Simulation summary

1. bare tetragonal SrTiO3(001), TiO2-ended, ordered monolayer of the amine C10H6F17N (R-NH2 → RNH2*, R = 1H,1H,2H,2H-perfluorodecyl), 3.3 molecules per nm², 1 per cell: optB88-vdW on rev-vdW-DF2 geometries (remark: not checked against measurements) reaction energy per molecule (from the uncoated surface and the gas, negative if favourable) -2.37 eV
2. bare RuAl(110), ordered monolayer of the thiol C11H25NS (R-SH → RS* + ½ H2, R = 11-aminoundecyl), 3.99 molecules per nm², 1 per cell: rev-vdW-DF2 (remark: not checked against measurements; r2SCAN+rVV10's magnetism here may be an artefact) reaction energy per molecule (from the uncoated surface and the gas, negative if favourable) -3.15 eV, reaction energy per area (from the uncoated surface and the gas, negative if favourable) -12.6 eV/nm², work function of the uncoated surface 4.97 eV
3. adsorbate-free Pt(111) surface, ordered monolayer of the carboxylic acid C5H10O2 (R-COOH → RCOO* + ½ H2, R = butyl), 1-molecule cell, 5 molecules/nm²: r2SCAN+rVV10 on rev-vdW-DF2 geometries (remark: not checked against measurements) reaction energy per molecule (from the uncoated surface and the gas, negative if favourable) -0.66 eV, work function of the uncoated surface 5.84 eV
4. adsorbate-free Cu(110) surface, ordered monolayer of the phosphonic acid C18H39O3P (R-PO(OH)2 → RPO3H* + ½ H2, R = octadecyl), 2-molecule cell, 4.46 molecules/nm²: BEEF-vdW on rev-vdW-DF2 geometries (remark: not checked against measurements; a thicker slab binds a little more weakly) reaction energy per molecule (from the uncoated surface and the gas, negative if favourable) -2.44 eV
5. bare rutile SnO2(110), ordered monolayer of the carboxylic acid C13H26O2 (R-COOH → RCOO* + H*, R = dodecyl, H* on a surface anion), 4.66 molecules per nm², 2 per cell: r2SCAN+rVV10 on rev-vdW-DF2 geometries (remark: not checked against measurements; sensitive to the slab's thickness; not every molecule is bonded to the surface; protons moved, so the layer isn't quite the equation's product) reaction energy per molecule (from the uncoated surface and the gas, negative if favourable) -3.01 eV
6. adsorbate-free Ti(0001) surface, ordered monolayer of the thiol C12H26S (R-SH → RS* + ½ H2, R = dodecyl), 1-molecule cell, 4.49 molecules/nm²: optB88-vdW on rev-vdW-DF2 geometries (remark: not checked against measurements; r2SCAN+rVV10's magnetism here may be an artefact; without spin, though the layer may be magnetic) reaction energy per molecule (from the uncoated surface and the gas, negative if favourable) -4.08 eV
7. bare monoclinic ZrO2(-111), ordered monolayer of the phosphonic acid C12H11O3P (R-PO(OH)2 → RPO3H* + H*, R = biphenyl-4-yl, H* on a surface anion), 4.51 molecules per nm², 2 per cell: optB88-vdW on rev-vdW-DF2 geometries (remark: not checked against measurements; a proton has passed between the heads, so the equation gives their average form) reaction energy per molecule (from the uncoated surface and the gas, negative if favourable) -3.46 eV
8. adsorbate-free Au(111) surface, ordered monolayer of the carboxylic acid C7H6O2 (R-COOH → RCOO* + ½ H2, R = phenyl), 2-molecule cell, 3.92 molecules/nm²: r2SCAN+rVV10 on rev-vdW-DF2 geometries (remark: not checked against measurements; without the herringbone reconstruction) reaction energy per molecule (from the uncoated surface and the gas, negative if favourable) -0.11 eV, work function of the uncoated surface 5.30 eV
9. adsorbate-free Rh(111) surface, ordered monolayer of the phosphonic acid C12H24F3O3P (R-PO(OH)2 → RPO3H* + ½ H2, R = 12,12,12-trifluorododecyl), 2-molecule cell, 4.6 molecules/nm²: rev-vdW-DF2 (remark: not checked against measurements) reaction energy per molecule (from the uncoated surface and the gas, negative if favourable) -2.38 eV, reaction energy per area (from the uncoated surface and the gas, negative if favourable) -11.0 eV/nm², work function of the uncoated surface 5.46 eV
10. 4H-SiC(0001), with one OH on each top Si atom, ordered monolayer of the aminosilane C16H37NSi (O-H* + R-SiMe2(NMe2) → O-SiMe2R* + HNMe2, R = dodecyl), 1-molecule cell, 2.04 molecules/nm²: optB88-vdW on rev-vdW-DF2 geometries (remark: not checked against measurements; on the hexagonally stacked one of this polytype's two terraces) reaction energy per molecule (from the uncoated surface and the gas, negative if favourable) -1.65 eV
11. adsorbate-free Ag(111) surface, ordered monolayer of the alkyne C8H6 (R-C≡CH → RCC* + ½ H2, R = phenyl), 2-molecule cell, 3.97 molecules/nm²: optB88-vdW on rev-vdW-DF2 geometries (remark: not checked against measurements) reaction energy per molecule (from the uncoated surface and the gas, negative if favourable) -0.53 eV
12. adsorbate-free Ta(110) surface, ordered monolayer of the alkyne C12H5F17 (R-C≡CH → RCC* + ½ H2, R = 1H,1H,2H,2H-perfluorodecyl), 1-molecule cell, 2.61 molecules/nm²: r2SCAN+rVV10 on rev-vdW-DF2 geometries (remark: not checked against measurements) reaction energy per molecule (from the uncoated surface and the gas, negative if favourable) -5.18 eV, work function of the uncoated surface 5.02 eV
13. clean hexagonal La2O3(0001), ordered monolayer of the carboxylic acid C11H5F17O2 (R-COOH → RCOO* + H*, R = 1H,1H,2H,2H-perfluorodecyl, H* on a surface anion), 2-molecule cell, 3.74 molecules/nm²: r2SCAN+rVV10 on rev-vdW-DF2 geometries (remark: not checked against measurements; includes a rearrangement of the surface) reaction energy per molecule (from the uncoated surface and the gas, negative if favourable) -2.97 eV
14. uncovered (110) surface of TiO2 with the rutile structure, ordered monolayer of the carboxylic acid C19H38O2 (R-COOH → RCOO* + H*, R = octadecyl, H* on a surface anion), 1-molecule cell, 2.61 molecules/nm²: rev-vdW-DF2 (remark: not checked against measurements; sensitive to the slab's thickness) reaction energy per molecule (from the uncoated surface and the gas, negative if favourable) -3.09 eV, reaction energy per area (from the uncoated surface and the gas, negative if favourable) -8.1 eV/nm²
15. unfunctionalized MgO(100), ordered monolayer of the sulfonic acid C18H38O3S (R-SO3H → RSO3* + H*, R = octadecyl, H* on a surface anion), 2-molecule cell, 3.25 molecules/nm²: optB88-vdW on rev-vdW-DF2 geometries (remark: not checked against measurements) reaction energy per molecule (from the uncoated surface and the gas, negative if favourable) -4.20 eV
16. uncovered (110) surface of GeO2 with the rutile structure, ordered monolayer of the carboxylic acid C11H5F17O2 (R-COOH → RCOO* + H*, R = 1H,1H,2H,2H-perfluorodecyl, H* on a surface anion), 2-molecule cell, 3.74 molecules/nm²: optB88-vdW on rev-vdW-DF2 geometries (remark: not checked against measurements; sensitive to the slab's thickness) reaction energy per molecule (from the uncoated surface and the gas, negative if favourable) -2.90 eV
17. unpassivated (010) face of β-Ga2O3, ordered monolayer of the carboxylic acid C19H38O2 (R-COOH → RCOO* + H*, R = octadecyl, H* on a surface anion), 3-molecule cell, 4.37 molecules/nm²: BEEF-vdW on rev-vdW-DF2 geometries (remark: not checked against measurements; the uncoated surface has a lower, rebuilt form) reaction energy per molecule (from the uncoated surface and the gas, negative if favourable) -3.31 eV
18. H-terminated Si(110) (one H per surface Si atom), ordered monolayer of the alkyne C6H10 (Si-H* + R-C≡CH → Si-CH=CHR*, R = butyl), 2-molecule cell, 4.79 molecules/nm²: BEEF-vdW on rev-vdW-DF2 geometries (remark: not checked against measurements) reaction energy per molecule (from the uncoated surface and the gas, negative if favourable) -2.04 eV
19. unfunctionalized AlN(10-10), ordered monolayer of the phosphonic acid C10H6F17O3P (R-PO(OH)2 → RPO3H* + H*, R = 1H,1H,2H,2H-perfluorodecyl, H* on a surface anion), 1-molecule cell, 3.24 molecules/nm²: optB88-vdW on rev-vdW-DF2 geometries (remark: not checked against measurements; protons moved, so the layer isn't quite the equation's product) reaction energy per molecule (from the uncoated surface and the gas, negative if favourable) -7.95 eV
20. pristine (001) facet of monoclinic-phase HfO2, ordered monolayer of the sulfonic acid C10H5F17O3S (R-SO3H → RSO3* + H*, R = 1H,1H,2H,2H-perfluorodecyl, H* on a surface anion), 1-molecule cell, 1.9 molecules/nm²: optB88-vdW on rev-vdW-DF2 geometries (remark: not checked against measurements; the surface may rebuild to a lower form; includes a rearrangement of the surface) reaction energy per molecule (from the uncoated surface and the gas, negative if favourable) -4.37 eV
21. adsorbate-free Al(111) surface, ordered monolayer of the amine C18H39N (R-NH2 → RNH2*, R = octadecyl), 2-molecule cell, 4.15 molecules/nm²: optB88-vdW on rev-vdW-DF2 geometries (remark: not checked against measurements; a thicker slab binds a little more weakly) reaction energy per molecule (from the uncoated surface and the gas, negative if favourable) -2.73 eV
22. adsorbate-free Ni(111) surface, ordered monolayer of the phosphonic acid C7H9O3P (R-PO(OH)2 → RPO3H* + ½ H2, R = benzyl), 2-molecule cell, 3.85 molecules/nm²: r2SCAN+rVV10 on rev-vdW-DF2 geometries (remark: not checked against measurements) reaction energy per molecule (from the uncoated surface and the gas, negative if favourable) -2.37 eV, work function of the uncoated surface 5.01 eV
23. unfunctionalized GaN(10-10), ordered monolayer of the carboxylic acid C13H10O2 (R-COOH → RCOO* + H*, R = biphenyl-4-yl, H* on a surface anion), 1-molecule cell, 3.04 molecules/nm²: optB88-vdW on rev-vdW-DF2 geometries (remark: not checked against measurements) reaction energy per molecule (from the uncoated surface and the gas, negative if favourable) -4.48 eV
24. adsorbate-free Pd(111) surface, ordered monolayer of the phosphonic acid C10H6F17O3P (R-PO(OH)2 → RPO3H* + ½ H2, R = 1H,1H,2H,2H-perfluorodecyl), 1-molecule cell, 3.05 molecules/nm²: rev-vdW-DF2 (remark: not checked against measurements; r2SCAN+rVV10's magnetism here may be an artefact) reaction energy per molecule (from the uncoated surface and the gas, negative if favourable) -1.60 eV, reaction energy per area (from the uncoated surface and the gas, negative if favourable) -4.9 eV/nm², work function of the uncoated surface 5.57 eV
25. bare α-Al2O3(1-102), ordered monolayer of the thiol C10H5F17S (R-SH → RS* + H*, R = 1H,1H,2H,2H-perfluorodecyl, H* on a surface anion), 3.08 molecules per nm², 3 per cell: r2SCAN+rVV10 on rev-vdW-DF2 geometries (remark: not checked against measurements) reaction energy per molecule (from the uncoated surface and the gas, negative if favourable) -2.30 eV
26. adsorbate-free Ir(111) surface, ordered monolayer of the amine C6H7N (R-NH2 → RNH2*, R = phenyl), 2-molecule cell, 4.49 molecules/nm²: r2SCAN+rVV10 on rev-vdW-DF2 geometries (remark: not checked against measurements; a thicker slab probably binds a little more strongly; not every molecule is bonded to the surface) reaction energy per molecule (from the uncoated surface and the gas, negative if favourable) -1.29 eV
27. unfunctionalized ZrN(100), ordered monolayer of the thiol C4H10S (R-SH → RS* + ½ H2, R = butyl), 2-molecule cell, 3.82 molecules/nm²: BEEF-vdW on rev-vdW-DF2 geometries (remark: not checked against measurements) reaction energy per molecule (from the uncoated surface and the gas, negative if favourable) -1.81 eV, work function of the uncoated surface 2.71 eV
28. adsorbate-free Nb(110) surface, ordered monolayer of the phosphonic acid C12H27O3P (R-PO(OH)2 → RPO3H* + ½ H2, R = dodecyl), 1-molecule cell, 4.34 molecules/nm²: r2SCAN+rVV10 on rev-vdW-DF2 geometries (remark: not checked against measurements) reaction energy per molecule (from the uncoated surface and the gas, negative if favourable) -4.25 eV, work function of the uncoated surface 4.68 eV
29. unfunctionalized TiN(100), ordered monolayer of the phosphonic acid C6H2F5O3P (R-PO(OH)2 → RPO3H* + ½ H2, R = pentafluorophenyl), 2-molecule cell, 3.74 molecules/nm²: optB88-vdW on rev-vdW-DF2 geometries (remark: not checked against measurements) reaction energy per molecule (from the uncoated surface and the gas, negative if favourable) -3.86 eV
30. bare Ru(0001), ordered monolayer of the thiol C18H38S (R-SH → RS* + ½ H2, R = octadecyl), 5.29 molecules per nm², 1 per cell: rev-vdW-DF2 (remark: not checked against measurements) reaction energy per molecule (from the uncoated surface and the gas, negative if favourable) -3.55 eV, reaction energy per area (from the uncoated surface and the gas, negative if favourable) -18.8 eV/nm², work function of the uncoated surface 5.35 eV